ScPdPtCu in F-43m
functional: r2SCAN
average Bader volume per Sc atom: 9.5 Å3
average Bader volume per Pd atom: 18.0 Å3
average Bader volume per Pt atom: 21.6 Å3
average Bader volume per Cu atom: 12.2 Å3

ZrPd5Ge in P4/mmm
functional: r2SCAN
average Bader volume per Zr atom: 12.4 Å3
average Bader volume per Pd atom: 17.5 Å3
average Bader volume per Ge atom: 13.2 Å3

CoNi5 in P4/mmm
functional: r2SCAN
average Bader volume per Co atom: 10.4 Å3
average Bader volume per Ni atom: 10.6 Å3

ZrTi3As2 in I4mm
functional: r2SCAN
average Bader volume per Zr atom: 15.5 Å3
average Bader volume per Ti atom: 12.6 Å3
average Bader volume per As atom: 24.0 Å3

Sc2Pt2Zn in P4/mbm
functional: r2SCAN
average Bader volume per Sc atom: 10.5 Å3
average Bader volume per Pt atom: 26.0 Å3
average Bader volume per Zn atom: 18.1 Å3

Mn5B3 in I4/mcm
functional: r2SCAN
average Bader volume per Mn atom: 9.4 Å3
average Bader volume per B atom: 8.6 Å3

YPd2In3 in Immm
functional: r2SCAN
average Bader volume per Y atom: 15.9 Å3
average Bader volume per Pd atom: 23.0 Å3
average Bader volume per In atom: 22.4 Å3

Ba2NiSn3 in Fmmm
functional: r2SCAN
average Bader volume per Ba atom: 30.2 Å3
average Bader volume per Ni atom: 23.7 Å3
average Bader volume per Sn atom: 36.9 Å3

Y10Ge3Te3 in P-62m
functional: r2SCAN
average Bader volume per Y atom: 20.1 Å3
average Bader volume per Ge atom: 35.4 Å3
average Bader volume per Te atom: 37.0 Å3

K2IrBr4Cl2 in C2/m
functional: r2SCAN+rVV10
average Bader volume per K atom: 21.1 Å3
average Bader volume per Ir atom: 15.2 Å3
average Bader volume per Br atom: 34.0 Å3
average Bader volume per Cl atom: 28.3 Å3

ZnAl4 in I4/m
functional: r2SCAN
average Bader volume per Zn atom: 17.1 Å3
average Bader volume per Al atom: 15.4 Å3

Pd6GaBi in P4/mmm
functional: r2SCAN
average Bader volume per Pd atom: 16.1 Å3
average Bader volume per Ga atom: 12.2 Å3
average Bader volume per Bi atom: 18.3 Å3

Ba4RhIr2O10 in Cmc21
functional: r2SCAN
average Bader volume per Ba atom: 22.7 Å3
average Bader volume per Rh atom: 11.0 Å3
average Bader volume per Ir atom: 11.5 Å3
average Bader volume per O atom: 12.8 Å3

Sr3Mg4Ga4 in Immm
functional: r2SCAN
average Bader volume per Sr atom: 21.7 Å3
average Bader volume per Mg atom: 11.8 Å3
average Bader volume per Ga atom: 44.9 Å3

Fe3Si in Pm-3n
functional: r2SCAN
average Bader volume per Fe atom: 10.9 Å3
average Bader volume per Si atom: 13.7 Å3

Cu2TeS in P-4m2
functional: r2SCAN
average Bader volume per Cu atom: 14.2 Å3
average Bader volume per Te atom: 31.4 Å3
average Bader volume per S atom: 22.8 Å3